La-Ag-Au compound LaAgAu [Imm2] by r2SCAN meta-GGA => bulk modulus 68 GPa, shear modulus 15 GPa, Young's modulus 41 GPa